Simulation summary

Within LAK, ordered Si0.5Ge0.5 (No. 164) is found to have an E − EZB of 6.45 meV atom⁻¹. Within HSE06, boron monophosphide (No. 194) (remark: doubtful: it includes the strain energy of another functional's geometry) is found to have an E − EZB of 1366 meV atom⁻¹. zinc monoselenide (No. 194) was studied in WC (remark: doubtful: it includes the strain energy of another functional's geometry), where its E − EZB equals 272.5 meV atom⁻¹. gallium monophosphide (No. 194) was studied in PET-OMAD-S (machine-learned potential), where its E − EZB equals 377.6 meV atom⁻¹. Within PET-OMat-S (machine-learned potential), wurtzite aluminum monophosphide is found to have an E − EZB of 2.91 meV atom⁻¹. wurtzite AlSb (P63mc) was studied in TM, where its E − EZB equals 5.53 meV atom⁻¹. wurtzite gallium monoarsenide was studied in LDA (remark: doubtful: it includes the strain energy of another functional's geometry), where its E − EZB equals 11.96 meV atom⁻¹.